DFT results

Crystal & Symmetry & Functional & Remark & Y2BiSbO7–Y2BiNbO7 mixing energy (Imma endmembers as reference) [meV per atom] \\
\hline
Y4Bi2NbSbO14 & C2/m & PW91 & doubtful: the cell and its end members may not have kept one structure & 2.286 \\